DFT results

Q: What does ωB97M-V//ωB97X-D3(BJ) give for the gas-phase dissociative electron attachment e⁻ + Ru(EtCp)Me(CO) → Ru(EtCp)Me⁻ + CO (remark: not checked against measurements; far from the other functionals; a ground state's spin is unsure)?
A: The thermochemical threshold at 0 K is 1.39 eV.

Q: What does transition-state theory on HSE06-D3(BJ)//r²SCAN+rVV10 with a CCSD(T) cluster correction give for the etch step (*Si)GeHF2 + HF(g) + H2O(g) → *SiH + GeHF3(g) + H2O(g) (HF breaking the last Ge-Si back bond, with H2O as the proton's relay) on Si(111), with one H on each top Si atom (1.15 nm² cell) (remark: r2SCAN+rVV10 missed its lab check on barriers)?
A: The log10 of the rate constant in s⁻¹ for reaction from the adsorbed state at 25 °C is -23.8, the log10 of the rate constant in s⁻¹ for reaction from the adsorbed state at 250 °C is -8.8 and the log10 of the rate constant in s⁻¹ for reaction from the adsorbed state at 600 °C is -0.9.